We ran HSE06 on Ga3Al2As4Sb [Imm2] and found that its enthalpy of formation is -0.5 eV/atom. We ran WC on Hf2ZrC3 [I4/mmm, tetragonal] (remark: doubtful: it includes the strain energy of another functional's geometry) and found that its enthalpy of formation is -1.0 eV/atom.